Calculated properties

InSn in P-6m2, (11-20) surface, 9.7 Å film by DFT-PBEsol -> work function 4.01 eV